Calculated properties

HSE06 ΔSCF on r2SCAN geometries run on amorphous phase of In-Ga-Zn-O with 3:2:1 cation stoichiometry, In atom (with a share of the trapped electrons; neighbours O at 2.13, 2.14, 2.37 and 2.54 Å; nearest metal In at 2.88 Å; 3.0 Å from the defect) at interstitial H (charge -1; as a hydroxyl; nearest metals Zn at 2.4 Å, Zn at 2.6 Å, Ga at 2.7 Å, In at 2.7 Å and In at 3.0 Å) (remark: not checked against measurements; a learned potential made the glass; metals trap two of the electrons, and in HSE06 such forms are almost never as stable as charge +1; includes a lasting rearrangement of the glass; without the cell's charged background, about 0.2 eV higher per unit of positive charge) finished: In 3d chemical shift in binding energy, referenced to the average of all In sites in the defect-free film = 0.10 eV
LAK ΔSCF on r2SCAN geometries run on amorphous In-Zn oxide (In:Zn = 5:1), In atom (with a share of the trapped electrons; neighbours O at 2.05, 2.19 and 2.34 Å; nearest metal In at 2.97 Å; 2.4 Å from the defect) at interstitial H (charge -1; as a hydroxyl; nearest metals Zn at 2.2 Å, In at 2.4 Å, In at 2.5 Å, In at 2.7 Å and In at 3.1 Å) (remark: not checked against measurements; a learned potential made the glass; the structure isn't a minimum in HSE06; it may ionize in a larger cell; metals trap two of the electrons, and in HSE06 such forms are almost never as stable as charge +1; includes a lasting rearrangement of the glass; without the cell's charged background, about 0.2 eV higher per unit of positive charge) finished: In 3d chemical shift in binding energy, referenced to the average of all In sites in the defect-free film = -0.28 eV
HSE06 ΔSCF on r2SCAN geometries run on amorphous In-Ga mixed oxide with a molar In-to-Ga ratio of 2:1, In atom (with a share of the trapped electrons; neighbours O at 2.18, 2.24, 2.25 and 2.36 Å; nearest metal In at 3.08 Å; 1.6 Å from the defect) at an O vacancy holding one H (charge -1; as H on metal; the missing O was bonded to 2 In and 2 Ga; nearest metals In at 1.6 Å, In at 2.0 Å, Ga at 2.2 Å, Ga at 3.0 Å and Ga at 3.3 Å) (remark: not checked against measurements; a learned potential made the glass; it may ionize in a larger cell; metals trap two of the electrons, and in HSE06 such forms are almost never as stable as charge +1; includes a lasting rearrangement of the glass; without the cell's charged background, about 0.2 eV higher per unit of positive charge) finished: In 3d chemical shift in binding energy, referenced to the average of all In sites in the defect-free film = -0.85 eV
HSE06 ΔSCF on r2SCAN geometries run on amorphous In-Ga mixed oxide with a molar In-to-Ga ratio of 1:1, In atom (neighbours O at 1.99, 2.05 and 2.19 Å; H at 1.76 Å; nearest metal In at 3.21 Å; 1.76 Å from the defect) at an O vacancy holding one H (charge +1; as H on metal; the missing O was bonded to 3 In and 1 Ga; nearest metals In at 2.5 Å, In at 2.5 Å, In at 2.7 Å, Ga at 2.7 Å and In at 3.0 Å) (remark: not checked against measurements; a learned potential made the glass; includes a lasting rearrangement of the glass; without the cell's charged background, about 0.2 eV higher per unit of positive charge) finished: In 3d chemical shift in binding energy, referenced to the average of all In sites in the defect-free film = 0.40 eV
PBEsol ΔSCF on HSE06 geometries run on cation-terminated In0.5Ga0.5As(001) capped with Al2O3, In atom (bonded to 1 O at 2.37 Å, 2 As at 2.77 to 2.79 Å and 1 Al at 2.79 Å; 1.4 Å from the defect's centre; 0.1 Å into the amorphous Al2O3 from the interface) at an O vacancy (charge 0; 0.8 Å into the amorphous Al2O3 from the interface) in a stack (remark: atoms' shifts narrowly missed their lab check; one small model of the interface; the alloy is an ordered stand-in; atoms move off their sites) finished: In 3d core-level shift relative to the same atom in the defect-free structure = -0.40 eV, initial-state part of the defect-induced In 3d BE shift (same atom, with vs. without the defect) = -0.41 eV, final-state relaxation contribution to the In 3d BE shift vs. the same atom with no defect = 0.01 eV
LAK ΔSCF on r2SCAN geometries run on amorphous In-Ga mixed oxide with a molar In-to-Ga ratio of 1:2, In atom (with a share of the trapped electrons; neighbours O at 2.17, 2.19, 2.20 and 2.25 Å; nearest metal In at 2.94 Å; 1.91 Å from the defect) at an O vacancy holding one H (charge -1; as H on metal; the missing O was bonded to 2 In and 1 Ga; nearest metals In at 1.9 Å, In at 1.9 Å, Ga at 1.9 Å, In at 3.3 Å and Ga at 3.5 Å) (remark: not checked against measurements; a learned potential made the glass; metals trap two of the electrons, and in HSE06 such forms are almost never as stable as charge +1; without the cell's charged background, about 0.2 eV higher per unit of positive charge) finished: In 3d chemical shift in binding energy, referenced to the average of all In sites in the defect-free film = -0.31 eV
LAK ΔSCF on r2SCAN geometries run on amorphous In-Zn mixed oxide with a molar In-to-Zn ratio of 1:1, metal atom (of those within 4 Å) whose 1s level changes most at an O vacancy (charge +2) (remark: not checked against measurements; a learned potential made the glass; without the cell's charged background, about 0.2 eV higher per unit of positive charge; some sites aren't minima in HSE06; some sites include a lasting rearrangement of the glass) finished: In 3d XPS binding-energy shift from the element's average in the defect-free film (mean over 15 In-occupied sites) = 0.28 eV, ΔEB(In 3d) relative to the In average in the defect-free film (minimum of 15 In sites) = -0.26 eV, In 3d binding energy minus its mean over In atoms in the defect-free film, highest of 15 sites where the atom in question is In = 0.60 eV, In 3d ⟨ΔEb⟩ over the 5 sites with bonds to 4 O (zero at the mean In binding energy of the film without defects) = 0.37 eV, In 3d ⟨ΔEb⟩ over the 8 sites with bonds to 5 O (zero at the mean In binding energy of the film without defects) = 0.30 eV
HSE06 ΔSCF on r2SCAN geometries run on amorphous phase of In-Ga-Zn-O with 1:3:2 cation stoichiometry, In atom (neighbours O at 2.03, 2.14, 2.16, 2.23 and 2.24 Å; nearest metal Ga at 2.95 Å; 2.18 Å from the defect) at an O vacancy (charge +2; the missing O was bonded to 2 In and 1 Ga; nearest metals In at 2.2 Å, Ga at 2.8 Å, In at 3.0 Å, Zn at 3.2 Å and Ga at 3.3 Å) (remark: not checked against measurements; a learned potential made the glass; without the cell's charged background, about 0.2 eV higher per unit of positive charge) finished: In 3d chemical shift in binding energy, referenced to the average of all In sites in the defect-free film = 0.71 eV
r2SCAN ΔSCF run on amorphous phase of In-Ga-Zn-O with 2:3:1 cation stoichiometry, In atom (neighbours O at 2.16, 2.20, 2.21, 2.22 and 2.49 Å; H at 1.81 Å; nearest metal Ga at 3.02 Å; 1.81 Å from the defect) at an O vacancy with one H 2.1 Å away (charge -1; as H on metal; the missing O was bonded to 1 In and 2 Ga; the metals nearest to the vacant site are Ga at 1.6 Å, Ga at 1.6 Å, In at 2.3 Å, Ga at 3.5 Å and Ga at 3.8 Å) (remark: not checked against measurements; a learned potential made the glass; metals trap two of the electrons, and in HSE06 such forms are almost never as stable as charge +1; without the cell's charged background, about 0.2 eV higher per unit of positive charge) finished: In 3d chemical shift in binding energy, referenced to the average of all In sites in the defect-free film = 0.13 eV
LAK ΔSCF on r2SCAN geometries run on amorphous In-Ga-Zn oxide (In:Ga:Zn = 2:1:3), metal with a share of the trapped electrons at an O vacancy (charge 0) (remark: not checked against measurements; a learned potential made the glass; some sites may ionize in a larger cell; some sites include a lasting rearrangement of the glass) finished: In 3d ⟨ΔEb⟩ over the 5 sites with bonds to 5 O (zero at the mean In binding energy of the film without defects) = -0.56 eV, Zn 2p XPS binding-energy shift from the element's average in the defect-free film (mean over 7 Zn-occupied sites) = 0.07 eV, ΔEB(Zn 2p) relative to the Zn average in the defect-free film (minimum of 7 Zn sites) = -0.19 eV, Zn 2p binding energy minus its mean over Zn atoms in the defect-free film, highest of 7 sites where the atom in question is Zn = 0.58 eV, site-to-site variation (1σ) in the Zn 2p core-level shift across the 7 sites where the atom in question is Zn = 0.24 eV
LAK ΔSCF on r2SCAN geometries run on amorphous phase of In-Ga-Zn-O with 2:1:1 cation stoichiometry, In atom (with a share of the trapped electrons; neighbours O at 2.15, 2.22, 2.30, 2.41 and 2.50 Å; nearest metal Ga at 2.80 Å; 1.76 Å from the defect) at an O vacancy holding one H (charge -1; as H on metal; the missing O was bonded to 1 In, 1 Ga and 1 Zn; nearest metals Ga at 1.5 Å, In at 1.8 Å, Zn at 2.1 Å, In at 3.6 Å and In at 3.6 Å) (remark: not checked against measurements; a learned potential made the glass; it may ionize in a larger cell; metals trap two of the electrons, and in HSE06 such forms are almost never as stable as charge +1; without the cell's charged background, about 0.2 eV higher per unit of positive charge) finished: In 3d chemical shift in binding energy, referenced to the average of all In sites in the defect-free film = -0.74 eV
LAK ΔSCF on r2SCAN geometries run on amorphous phase of In-Ga-Zn-O with 3:1:1 cation stoichiometry, In atom (with a share of the trapped electrons; neighbours O at 2.17, 2.18 and 2.19 Å; nearest metal Zn at 3.01 Å; 1.89 Å from the defect) at an O vacancy with one H 2.7 Å away (charge -1; as H on metal; the missing O was bonded to 4 In; the metals nearest to the vacant site are In at 1.9 Å, In at 2.3 Å, In at 2.6 Å, In at 2.7 Å and In at 2.8 Å) (remark: not checked against measurements; a learned potential made the glass; it may ionize in a larger cell; metals trap two of the electrons, and in HSE06 such forms are almost never as stable as charge +1; without the cell's charged background, about 0.2 eV higher per unit of positive charge) finished: In 3d chemical shift in binding energy, referenced to the average of all In sites in the defect-free film = -0.61 eV